Computed values

When the neutral Pd vacancy (V_{Pd}) (site 3 of 7) in Pd13Sn2 in P-1 (30-atom cell) is calculated with HSE03, the density of states within about 0.4 eV of the Fermi energy is 0.682 states/eV per atom.
We ran r2SCAN on a P dopant on a N site (P_{N}) in CaNiN in P4_2/mmc (1 in 8) and found that its density of states within about 0.4 eV of the Fermi energy is 0.478 states/eV per atom.